Simulation summary

IrSi (space group #62), free-standing 3.14 nm thick (001) film, [100] transport at 300 K, 40 atomic layers, two Si-terminated surfaces with an as-cut outer Si–Ir interlayer distance of 0.89 Å by PBEsol on rescaled r2SCAN geometries (remark: not checked against measurements) → ballistic conductance per width 5.93 G₀/nm, ballistic conductance per cross-sectional area 0.147 ×10¹⁵ S/m², ratio to the bulk's ballistic conductance per area 0.734, ratio to the bulk's conductivity (at the same constant relaxation time) 0.449
amorphous In-Ga-Zn oxide (In:Ga:Zn = 3:1:2), H atom (neighbours Zn at 1.66 Å (which has 3 O), In at 1.88 Å (5 O); nearest O at 2.83 and 2.86 Å) at an O vacancy holding two H (charge 0; as two H on metals; the missing O was bonded to 1 In and 2 Zn; nearest metals Zn at 2.0 Å, In at 2.0 Å, Zn at 2.3 Å, In at 3.2 Å and Ga at 3.5 Å) by LAK on r2SCAN geometries (remark: such values missed their lab check, which had only other elements; a learned potential made the glass) → quadrupole coupling C_Q of ²H 0.063 MHz, field-gradient asymmetry η 0.38
wurtzite GaN (space group #186), Mg at the Ga position neighboring Cd at the Ga position, net magnetization 1 μB (q = -1), 0 μB (q = -2) by DD-r2SCAN (remark: the pair isn't bound at some charges) → mass-weighted displacement ΔQ between the charge states (-1/-2) 1.66 amu^½ Å, largest displacement of an atom between the charge states (-1/-2) 0.10 Å
Si–Si bond-breaking reaction of NH4⁺/F⁻ with SiF3-SiH3, a cluster model for silicon, in water, 3 more waters included explicitly, 1 mol dm⁻³ etchant with its components already associated, proceeds associatively by ωB97M-V/SMD//B3LYP-D4 (remark: this method missed its lab check) → Gibbs energy of the reactant complex relative to the separated reactants (25 °C) 26.8 kJ/mol, Gibbs energy of the first intermediate relative to the separated reactants (adduct, 25 °C) -28.0 kJ/mol, Gibbs energy of the second transition state relative to the separated reactants (Si-O forms, 25 °C) -3.5 kJ/mol, Gibbs energy of the second intermediate relative to the separated reactants (adduct, 25 °C) -7.8 kJ/mol, Gibbs energy of the third transition state relative to the separated reactants (Si-Si breaks, 25 °C) 53.6 kJ/mol, Gibbs energy of the third intermediate relative to the separated reactants (with the bond broken and a new group on the center, 25 °C) 38.5 kJ/mol